First-principles data

hexagonal gallium mononitride, Mn_{Ga}-Be_{Ga}, charge -1, spin 2, about Cs symmetry, nucleus: Ga with 4 N at 1.95 to 1.96 Å, 3.18 Å from the atom with the most spin
functional: PBEsol on HSE06 geometries
remark: the isotropic part lacks core polarization
isotropic ⁶⁹Ga hyperfine coupling a: 12.8 MHz
axial ⁶⁹Ga hyperfine coupling b (A∥ = a + 2b): 0.75 MHz